Simulation summary

Within r²SCAN+rVV10, the etch step *GeF2 + *O + HF(g) + HF(g) → *GeF2-F + *O-H + HF(g) (HF splitting its H-F bond over GeF2 and O, with a second HF as the proton's relay) on fluorinated rutile GeO2(110), with 5.6 terminal F and 5.6 bridging F per nm² (at a site with one Ge that starts bonded to O at 1.84, O at 1.84, O at 1.86, O at 1.86, F at 1.92 and F at 1.92 Å, 1.07 nm² cell) (remark: sensitive to the slab's thickness; charges from the smooth valence density) is found to have a Bader charge of the reacting Ge atom at the transition state of 2.55 e and a Bader charge of the reacting O atom at the transition state of -1.27 e.